First-principles data

At the r2SCAN+rVV10 level, Zr2UK2S6 (C2/m) shows a max. atomic-sphere spin moment ms of 2.23 Bohr magnetons. According to r2SCAN+U+rVV10, CH7ClCuN2O6 (Pnma) has a max. atomic-sphere spin moment ms of 0.69 Bohr magnetons and a total energy of the lowest non-AM ordering minus that of the lowest AM ordering of -4.3 meV per magnetic atom. At the r²SCAN level, CrCuAl2 (P4/mmm) shows a max. atomic-sphere spin moment ms of 2.79 Bohr magnetons. According to r²SCAN, MnCo3Ga2 (P-3m1) has a max. atomic-sphere spin moment ms of 3.15 Bohr magnetons. At the r2SCAN+U+rVV10 level, AuNiCs2O4 (Fdd2) shows a max. atomic-sphere spin moment ms of 0.79 Bohr magnetons and a total energy of the lowest non-AM ordering minus that of the lowest AM ordering of -2.6 meV per magnetic atom. At the r²SCAN level, CoMg2N2 (C2/m) shows a max. atomic-sphere spin moment ms of 1.78 Bohr magnetons. According to r²SCAN, Sc3Co2Ru (P4/mmm) has a max. atomic-sphere spin moment ms of 1.21 Bohr magnetons. At the r2SCAN+U level, FeNa4O3 (Cc) shows a max. atomic-sphere spin moment ms of 3.27 Bohr magnetons and a total energy of the lowest non-AM ordering minus that of the lowest AM ordering of -0.5 meV per magnetic atom. According to r2SCAN+rVV10, K3Ce2AcS6 (C2/m) has a max. atomic-sphere spin moment ms of 1.00 Bohr magnetons. At the r²SCAN level, CrWP (Pnma) shows a max. atomic-sphere spin moment ms of 1.59 Bohr magnetons and a total energy of the lowest non-AM ordering minus that of the lowest AM ordering of -18 meV per magnetic atom. According to r2SCAN+U, RbVF4 (Cmmm) has a max. atomic-sphere spin moment ms of 1.50 Bohr magnetons. According to r2SCAN+U, ferrous pyrophosphate (Fe2P2O7) (C2/m) has a max. atomic-sphere spin moment ms of 3.32 Bohr magnetons.